First-principles data

Crystal & Space group & Theory & Result \\
\hline
ordered Mo$_{0.5}$W$_{0.5}$N & P3m1, no. 156 & DFT (PBEsol) & density of states N(E) averaged over approximately E$_F$ ± 0.4 eV 0.540 states/eV per atom; relative energy vs. the P-6m2 ordering with 8% heteroatomic pairs -8.040 meV per atom \\
Sn$_2$SiGeSe$_8$ & Pmmm, no. 47 & r2SCAN meta-GGA & density of states N(E) averaged over approximately E$_F$ ± 0.4 eV 0.304 states/eV per atom \\